Crystal; Space group; Method; Result
TlPrSe₂O₈; R3̄; r²SCAN; "density-of-states mass of conduction electrons 2.7 m_0; effective density of states at the conduction band edge at 300 K 1.1e+20 cm^-3; energy separation to the next conduction band 0.73 eV; hole eff. mass 6.5 m_0; density-of-states mass md* for holes 15 m_0; Nv at 300 K 1.4e+21 cm^-3"
NiCu₂F₈; P2₁/c; r²SCAN+U; energy offset ΔE to the next same-spin valence band 0.01 eV